{"formula": "polar orthorhombic (Pca21) HfO2 with La on 3.12% of the cation sites and V on 3.12% of the cation sites", "case": "stress-free, one quasi-random Hf30LaVO64 cell", "xc": "r2SCAN+rVV10", "effective coordination of La atoms": 6.8, "average length of bonds to La [Å]": 2.359, "effective coordination of Hf atoms": 6.6, "average length of bonds to Hf [Å]": 2.128, "effective coordination of V atoms": 4.8, "average length of bonds to V [Å]": 1.855}